Formula	Symmetry	Theory	Electron effective mass [m₀]
C6H4N2O10Zn	C2/c, no. 15	r2SCAN+rVV10	25.00